YP5 in P21/m by r²SCAN → vibrational Helmholtz free energy at 50 K 51 meV atom⁻¹, vibrational Helmholtz free energy at 100 K 49 meV atom⁻¹, vibrational Helmholtz free energy at 200 K 38 meV atom⁻¹, vibrational Helmholtz free energy at 298 K 17 meV atom⁻¹, vibrational Helmholtz free energy at 600 K -84 meV atom⁻¹, vibrational Helmholtz free energy at 1000 K -276 meV atom⁻¹
CaZn2N2 in P-3m1 by r²SCAN → vibrational Helmholtz free energy at 50 K 54 meV atom⁻¹, vibrational Helmholtz free energy at 100 K 52 meV atom⁻¹, vibrational Helmholtz free energy at 200 K 42 meV atom⁻¹, vibrational Helmholtz free energy at 298 K 22 meV atom⁻¹, vibrational Helmholtz free energy at 600 K -75 meV atom⁻¹, vibrational Helmholtz free energy at 1000 K -261 meV atom⁻¹
SrLaAgTe2Se in Cmcm by r2SCAN+rVV10 → vibrational Helmholtz free energy at 50 K 17 meV atom⁻¹, vibrational Helmholtz free energy at 100 K 10 meV atom⁻¹, vibrational Helmholtz free energy at 200 K -20 meV atom⁻¹, vibrational Helmholtz free energy at 298 K -62 meV atom⁻¹, vibrational Helmholtz free energy at 600 K -234 meV atom⁻¹, vibrational Helmholtz free energy at 1000 K -522 meV atom⁻¹
CuCd2(PO4)2 in P-1 by r²SCAN → vibrational Helmholtz free energy at 50 K 82 meV atom⁻¹, vibrational Helmholtz free energy at 100 K 80 meV atom⁻¹, vibrational Helmholtz free energy at 200 K 71 meV atom⁻¹, vibrational Helmholtz free energy at 298 K 54 meV atom⁻¹, vibrational Helmholtz free energy at 600 K -30 meV atom⁻¹, vibrational Helmholtz free energy at 1000 K -194 meV atom⁻¹
Eu2H3Cl in P-3m1 by r²SCAN → vibrational Helmholtz free energy at 50 K 89 meV atom⁻¹, vibrational Helmholtz free energy at 100 K 86 meV atom⁻¹, vibrational Helmholtz free energy at 200 K 71 meV atom⁻¹, vibrational Helmholtz free energy at 298 K 50 meV atom⁻¹, vibrational Helmholtz free energy at 600 K -45 meV atom⁻¹, vibrational Helmholtz free energy at 1000 K -221 meV atom⁻¹
anti-bixbyite Mg3As2 by r²SCAN → vibrational Helmholtz free energy at 50 K 36 meV atom⁻¹, vibrational Helmholtz free energy at 100 K 33 meV atom⁻¹, vibrational Helmholtz free energy at 200 K 18 meV atom⁻¹, vibrational Helmholtz free energy at 298 K -9 meV atom⁻¹, vibrational Helmholtz free energy at 600 K -131 meV atom⁻¹, vibrational Helmholtz free energy at 1000 K -352 meV atom⁻¹
Ni5Al3 in Cmmm by r²SCAN → vibrational Helmholtz free energy at 50 K 45 meV atom⁻¹, vibrational Helmholtz free energy at 100 K 43 meV atom⁻¹, vibrational Helmholtz free energy at 200 K 32 meV atom⁻¹, vibrational Helmholtz free energy at 298 K 11 meV atom⁻¹, vibrational Helmholtz free energy at 600 K -94 meV atom⁻¹, vibrational Helmholtz free energy at 1000 K -292 meV atom⁻¹
Ba2YFe3O8 in P4/mmm by r2SCAN+U → vibrational Helmholtz free energy at 50 K 56 meV atom⁻¹, vibrational Helmholtz free energy at 100 K 54 meV atom⁻¹, vibrational Helmholtz free energy at 200 K 44 meV atom⁻¹, vibrational Helmholtz free energy at 298 K 25 meV atom⁻¹, vibrational Helmholtz free energy at 600 K -71 meV atom⁻¹, vibrational Helmholtz free energy at 1000 K -255 meV atom⁻¹
YCu2F6 in C2/m by r²SCAN → vibrational Helmholtz free energy at 50 K 42 meV atom⁻¹, vibrational Helmholtz free energy at 100 K 39 meV atom⁻¹, vibrational Helmholtz free energy at 200 K 23 meV atom⁻¹, vibrational Helmholtz free energy at 298 K -2 meV atom⁻¹, vibrational Helmholtz free energy at 600 K -119 meV atom⁻¹, vibrational Helmholtz free energy at 1000 K -333 meV atom⁻¹
Sr2ErRuO6 double perovskite by r²SCAN → vibrational Helmholtz free energy at 50 K 57 meV atom⁻¹, vibrational Helmholtz free energy at 100 K 54 meV atom⁻¹, vibrational Helmholtz free energy at 200 K 43 meV atom⁻¹, vibrational Helmholtz free energy at 298 K 23 meV atom⁻¹, vibrational Helmholtz free energy at 600 K -76 meV atom⁻¹, vibrational Helmholtz free energy at 1000 K -265 meV atom⁻¹
fluorite CaF2 by r²SCAN → vibrational Helmholtz free energy at 50 K 48 meV atom⁻¹, vibrational Helmholtz free energy at 100 K 47 meV atom⁻¹, vibrational Helmholtz free energy at 200 K 37 meV atom⁻¹, vibrational Helmholtz free energy at 298 K 18 meV atom⁻¹, vibrational Helmholtz free energy at 600 K -81 meV atom⁻¹, vibrational Helmholtz free energy at 1000 K -270 meV atom⁻¹
NiCoMnF6 in P42nm by r2SCAN+U → vibrational Helmholtz free energy at 50 K 49 meV atom⁻¹, vibrational Helmholtz free energy at 100 K 48 meV atom⁻¹, vibrational Helmholtz free energy at 200 K 36 meV atom⁻¹, vibrational Helmholtz free energy at 298 K 16 meV atom⁻¹, vibrational Helmholtz free energy at 600 K -86 meV atom⁻¹, vibrational Helmholtz free energy at 1000 K -279 meV atom⁻¹
MgNiPdO4 in Imma by r2SCAN+U → vibrational Helmholtz free energy at 50 K 72 meV atom⁻¹, vibrational Helmholtz free energy at 100 K 71 meV atom⁻¹, vibrational Helmholtz free energy at 200 K 65 meV atom⁻¹, vibrational Helmholtz free energy at 298 K 52 meV atom⁻¹, vibrational Helmholtz free energy at 600 K -23 meV atom⁻¹, vibrational Helmholtz free energy at 1000 K -177 meV atom⁻¹
Na3Gd(BO3)2 in P21/c by r²SCAN → vibrational Helmholtz free energy at 50 K 81 meV atom⁻¹, vibrational Helmholtz free energy at 100 K 80 meV atom⁻¹, vibrational Helmholtz free energy at 200 K 70 meV atom⁻¹, vibrational Helmholtz free energy at 298 K 52 meV atom⁻¹, vibrational Helmholtz free energy at 600 K -35 meV atom⁻¹, vibrational Helmholtz free energy at 1000 K -203 meV atom⁻¹
Mo2FeB2 in P4/mbm by r²SCAN → vibrational Helmholtz free energy at 50 K 67 meV atom⁻¹, vibrational Helmholtz free energy at 100 K 66 meV atom⁻¹, vibrational Helmholtz free energy at 200 K 58 meV atom⁻¹, vibrational Helmholtz free energy at 298 K 44 meV atom⁻¹, vibrational Helmholtz free energy at 600 K -38 meV atom⁻¹, vibrational Helmholtz free energy at 1000 K -201 meV atom⁻¹
TbBi2O4Cl in P4/mmm by r²SCAN → vibrational Helmholtz free energy at 50 K 48 meV atom⁻¹, vibrational Helmholtz free energy at 100 K 44 meV atom⁻¹, vibrational Helmholtz free energy at 200 K 29 meV atom⁻¹, vibrational Helmholtz free energy at 298 K 5 meV atom⁻¹, vibrational Helmholtz free energy at 600 K -108 meV atom⁻¹, vibrational Helmholtz free energy at 1000 K -316 meV atom⁻¹